First-principles data

[HSE06, on the structure from r2SCAN, of the electrons alone, at long wavelengths] BaLu2Te4 (Pnma): index of refraction calculated with HSE06 = 2.683, birefringence Δn calculated with HSE06 = 0.074
[HSE06, on the structure from r2SCAN+rVV10, of the electrons alone, at long wavelengths] Bi2SiO5 (Cmc21): index of refraction calculated with HSE06 = 2.104, birefringence Δn calculated with HSE06 = 0.135
[HSE06, on the structure from r2SCANh, of the electrons alone, at long wavelengths] NaMg3(HAsO4)2(AsO4) (C2/c): index of refraction calculated with HSE06 = 1.654, birefringence Δn calculated with HSE06 = 0.054
[HSE06, on the structure from r2SCAN+rVV10, of the electrons alone, at long wavelengths] SnTe (Pnma): index of refraction calculated with HSE06 = 4.393, birefringence Δn calculated with HSE06 = 0.667 [expt.: SnTe (rock salt, Fm-3m): refractive index = 6.5 (300 K)]
[HSE06, on the structure from r2SCAN+rVV10, of the electrons alone, at long wavelengths] AgReO4 (silver perrhenate) (I4_1/a): index of refraction calculated with HSE06 = 2.016, birefringence Δn calculated with HSE06 = 0.003
[HSE06, on the structure from r2SCAN+U, of the electrons alone, at long wavelengths] Ca2NiWO6 (P21/c): index of refraction calculated with HSE06 = 2.097, birefringence Δn calculated with HSE06 = 0.022
[HSE06, on the structure from r2SCAN+U, of the electrons alone, at long wavelengths] CaV3O8 (P21/m): index of refraction calculated with HSE06 = 3.209, birefringence Δn calculated with HSE06 = 2.128